DFT results

[HSE06 on r2SCAN geometries] amorphous InGaZnO4 of low density (5.24 g/cm³), O atom (neighbours Ga at 1.79 Å (which has 3 O), Zn at 2.03 Å (4 O), In at 2.14 Å (3 O); 2.65 Å from the defect) at an O vacancy holding one H (charge 0; as H on metal; the missing O was bonded to 2 Ga and 1 Zn; nearest metals Ga at 1.8 Å, Ga at 1.8 Å, In at 3.0 Å, Zn at 3.1 Å and Zn at 4.0 Å) (remark: a learned potential made the glass; this form is never the stable one in HSE06): net s spin on the atom (in its PAW sphere) = 0.006 electrons, net p spin on the atom (in its PAW sphere) = 0.052 electrons